* trigonal Si₂CGe (space group P3m1): optB88-vdW N(E) within ~0.4 eV of E_F 0.172 states/eV per atom
* tetragonal lithium manganese niobium oxide (LiMnNbO₄) (space group P4₃22), point defect N(O) (site 1 of 2), 1 in 16: DFT-HSE06 calculated gap between the highest occupied and lowest unoccupied levels 1.299 eV, cell spin magnetic moment 19 μ_B, maximum spin magnetic moment on a single atom 4.538 μ_B